Simulation summary

| formula | case | functional | remark | Bader charge of F (ground state) [e] | Bader charge of F (with the core hole, counting its charge) [e] | adsorbate's gain of Bader electrons with the core hole (which overstates the charge transfer) |
|---|---|---|---|---|---|---|
| amorphous Al2O3 with 7.2 OH per nm² | F atom (bonded to Si, and to Al of the surface) of intact adsorbed SiMe3F, coverage 0.90 per nm² | r²SCAN on r²SCAN+rVV10 geometries | one small patch, and a learned potential made the glass; the surface is metastable, as it has a lower form | -0.89 | -0.08 | 0.08 |
| bare m-HfO2(-111) surface | F atom (in F5W; bonded to W; F-W 1.84 Å) of reacted WF6 (split into F5W (on Hf and O) and F (on Hf)), coverage 0.76 × 10¹⁴ cm⁻² | r²SCAN on r²SCAN+rVV10 geometries | other products may be lower | -0.57 | 0.06 | 0.35 |